Calculated properties

## densified amorphous SiO2, reaction Si-O + H2O → Si-OH + H-O of one molecule with one Si-O bond, lowest found in a search over such bonds
rev-vdW-DF2 on r2SCAN+rVV10 geometries results
remark: barely checked against measurements; the glass is a bond-switching model; probably about 0.2 eV too low, to judge by coupled cluster on molecules
energy of the activated complex relative to the free gas and the bare glass: 0.20 eV